Simulation summary

Formula; Symmetry; Method; Formation enthalpy [eV atom⁻¹]
orthorhombic CsInBi2Sb2; Pnma; r2SCAN; -0.32
Au3AsS3; P-43m; r²SCAN+rVV10; -0.03